1. Mn2Pd3Pt4 intermetallic [C2/m]: r2SCAN+SOC Mn orbital moment for magnetization along [−0.03 0 1] 0.030 Bohr magnetons, Mn orbital magnetic moment (spin quantization axis along b) 0.033 Bohr magnetons
2. rhombohedral CdUO4: DFT (r2SCAN) polaron-renormalized electron effective mass 17 m₀
3. titanium palladium phosphide (TiPdP) [P-62m]: r2SCAN+SOC magnetic anisotropy constant K -0.37 MJ/m³, magnetocrystalline anisotropy energy -0.099 meV per magnetic atom
4. YAuP2 [P4/nmm]: DFT (r2SCAN) Vzz at the Au nucleus 7.84 ×10²¹ V/m², gold electric field gradient (EFG) asymmetry parameter 0.00, magnitude of the Au quadrupole coupling constant 104 MHz, highest NQR transition frequency for Au 51.8 MHz
5. amorphous La2O3, interstitial Ni, mean over sites: hybrid DFT (HSE06) (remark: this method failed its lab check; a learned potential made the glass) trap level Et − Ev (3+/2+) 1.00 eV, trap depth Ec − Et (3+/2+) 3.77 eV, trap level Et − Ev (2+/+) 2.51 eV, trap depth Ec − Et (2+/+) 2.26 eV, trap level Et − Ev (+/0) 3.47 eV, trap depth Ec − Et (+/0) 1.30 eV
6. AuSn (10-11)/InSb (100) Schottky contact: r2SCAN+rVV10 with HSE06 band edges (remark: this method failed a lab check: a barrier's change between two metals on one substrate) p-type barrier height 0.15 eV
7. Sn2Sb2Te5 [P-3m1]: r2SCAN+SOC (remark: The undoped crystal's own electrons and holes change the coefficient by 10 μV/K or more up to 10¹⁸ per cm³ at 300 K, up to 10¹⁹ at 600 K and up to 10²⁰ at 900 K, and the second set's often at heavier doping and lower temperature too. Those values hang on the gap, and on giving electrons and holes the same relaxation time. r2SCAN usually makes a gap too narrow. HSE06 gives these bands a gap of 0.15 eV) Seebeck coefficient along a at zero doping and T = 900 K 86 μV K⁻¹
8. calcium zirconium oxide (Ca2ZrO4) [Pbam], Ca self-interstitial (Ca_i), growth conditions most conducive to defect formation: r2SCAN with HSE06 band edges (remark: further charges may be stable) energy of formation for net charge +1 with the electron chemical potential at the VBM 0.01 eV
9. Zr6Rh5Au intermetallic [Immm], 197Au Mössbauer spectrum: DFT (r2SCAN) Au quadrupole splitting -0.44 mm/s, Vzz at the Au nucleus -4.12 ×10²¹ V/m², gold electric field gradient (EFG) asymmetry parameter 0.30
10. sodium mercury tin iodide (Na2HgSnI6) [R3]: r2SCAN+rVV10 Vzz at the Hg nucleus 50.7 ×10²¹ V/m², mercury electric field gradient (EFG) asymmetry parameter 0.00, magnitude of the Hg quadrupole coupling constant 474 MHz, highest NQR transition frequency for Hg 237 MHz
11. CrCo2InC [P4/mmm]: r2SCAN+SOC Cr orbital moment for magnetization along the c axis -0.005 Bohr magnetons, In orbital moment for magnetization along the c axis -0.002 Bohr magnetons, local orbital moment on Cr for spin quantisation along the a axis 0.008 Bohr magnetons
12. Gd2O2Te [I4/mmm]: r2SCAN+SOC magnetic anisotropy constant K 0.23 MJ/m³, magnetocrystalline anisotropy energy 0.070 meV per magnetic atom
13. Mg2Al2Te2Se3 [P-3m1], holes: HSE06+SOC (S²σ/τ)_max at T = 600 K 18 ×10¹⁰ W/(m K² s)
14. Te2O5 (001)/cubic CdS (110) heterointerface: r2SCAN+rVV10 with HSE06 band edges valence band discontinuity ΔEv (positive if higher in Te2O5) -1.66 eV, conduction band discontinuity ΔEc (positive if higher in Te2O5) -0.44 eV
15. jeppeite (K2Ti6O13), single point on the r2SCAN geometry: G0W0 from PBE computed lowest direct bandgap 4.62 eV; vs expt.: band gap = 3.5 eV (powder)
16. Sr2Bi3 intermetallic [Pnna], holes: r2SCAN+SOC (remark: The undoped crystal's own electrons and holes change the coefficient by 10 μV/K or more up to 10²¹ per cm³ at 300 K, up to 10²¹ at 600 K and up to 10²¹ at 900 K, and the second set's often at heavier doping and lower temperature too. Those values, of which some even have their sign reversed, hang on the overlap, and on giving electrons and holes the same relaxation time. r2SCAN can close a real gap. HSE06 gives these bands no gap) Seebeck coefficient at room temperature and a carrier concentration of 1e+18 cm⁻³ -9 μV K⁻¹, Seebeck coefficient at room temperature and a carrier concentration of 1e+19 cm⁻³ -9 μV K⁻¹, Seebeck coefficient at room temperature and a carrier concentration of 1e+20 cm⁻³ -9 μV K⁻¹